{"compound": "hexagonal SiC", "space_group": "P63mc, no. 186", "system": "As on Si's site at the Si core of the basal 90° Shockley partial, 4H polytype, Burgers vector 1/3⟨1-100⟩, line along ⟨11-20⟩, glide plane (0001), core structure: glide set, with the single-period reconstruction, one defect per 12.3 Å of line", "method": "r²SCAN", "remark": "this method missed its lab check in Si", "binding energy to the dislocation (positive if they attract, charge +1) [eV]": 0.89}
{"compound": "cubic Si", "space_group": "Fd-3m, no. 227", "system": "N on Si's site at the perfect screw dislocation, Burgers vector 1/2⟨110⟩, line along ⟨110⟩, core structure: glide set, reconstructed with a double period, one defect per 15.4 Å of line", "method": "r²SCAN", "remark": "this method missed its lab check; the clean core has a lower form, which was corrected for", "binding energy to the dislocation (positive if they attract, charge 0) [eV]": 1.54, "binding energy to the dislocation (positive if they attract, charge +1) [eV]": 1.44}